| Crystal | Space group | System | Theory | Volume [Å³/atom] |
|---|---|---|---|---|
| InAl2As3 | P3m1 | - | r2SCAN | 24.6 |
| ordered Ba0.5Sr0.5Hf0.5Ti0.5O3 | Pmm2 | under biaxial strain of -3% in the (001) plane | LDA | 12.4 |